First-principles data

Task: estimate the r2SCAN result for Ti6CP2 [C2/m].
Answer: bulk modulus 165 GPa

Task: estimate the r2SCAN result for orthorhombic BGaO4Sn [Pnma].
Answer: bulk modulus 89 GPa

Task: estimate the r2SCAN+rVV10 result for Al7Se10 [R32].
Answer: bulk modulus 28 GPa

Q: What does r2SCAN give for orthorhombic barium strontium copper arsenide (BaSrCu2As4) [Amm2]?
A: The bulk modulus is 65 GPa.

Q: What does r2SCAN give for TiTa2B4 [Immm]?
A: The bulk modulus is 286 GPa.

Q: What does r2SCAN+rVV10 give for trigonal Cl2Cu3H6O6Zn [P-3m1]?
A: The bulk modulus is 53 GPa.

Q: What does r2SCAN+rVV10 give for monoclinic intermetallic Sr3Mg2Bi4 [C2/m]?
A: The bulk modulus is 34 GPa.

Q: What does r2SCAN give for cubic intermetallic EuRh2 [Fd-3m]?
A: The bulk modulus is 137 GPa.

Task: estimate the r2SCAN result for cubic calcium silver oxide (Ca3AgO) [Pm-3m].
Answer: bulk modulus 53 GPa

Task: estimate the r2SCAN result for tetragonal manganese boride (Mn3B2) [P4/mbm].
Answer: bulk modulus 248 GPa

Task: estimate the r2SCAN result for Rh4Zn2InGa [P4/mmm].
Answer: bulk modulus 194 GPa

Q: What does r2SCAN give for monoclinic Cl2Cu2O6Se2Sr [P2_1]?
A: The bulk modulus is 46 GPa.

Q: What does r2SCAN give for cubic gold aluminum chromium sulfide (AuAlCr4S8) [F-43m]?
A: The bulk modulus is 97 GPa.

Task: estimate the r2SCAN result for Sc2CoGa [Fm-3m].
Answer: bulk modulus 93 GPa

Q: What does r2SCAN give for rhombohedral intermetallic SrPdCuZn [R3m]?
A: The bulk modulus is 57 GPa.

Task: estimate the r2SCAN+rVV10 result for triclinic CaMo2O11Se2 [P-1].
Answer: bulk modulus 43 GPa

Task: estimate the r2SCAN result for tetragonal rhodium indium carbide (Rh6In2C) [P4/mmm].
Answer: bulk modulus 217 GPa

Task: estimate the r2SCAN result for PrCo2B2 [I4/mmm].
Answer: bulk modulus 149 GPa

Q: What does r2SCAN give for orthorhombic bismuth oxyfluoride (BiOF) [Pbcm]?
A: The bulk modulus is 60 GPa.

Q: What does r2SCAN give for monoclinic lanthanum gold germanide (La3Au2Ge4) [C2/m]?
A: The bulk modulus is 85 GPa.

Q: What does r2SCAN+U give for rhombohedral Ba2La2NiO12Te2 [R-3]?
A: The bulk modulus is 108 GPa.

Q: What does r2SCAN give for tetragonal intermetallic Sr4CaMg5 [P4/mmm]?
A: The bulk modulus is 22 GPa.

Q: What does r2SCAN give for orthorhombic CuNiS4Sb [Imma]?
A: The bulk modulus is 86 GPa.

Task: estimate the r2SCAN result for tetragonal zirconium tin phosphide (Zr5SnP2) [I4/mcm].
Answer: bulk modulus 130 GPa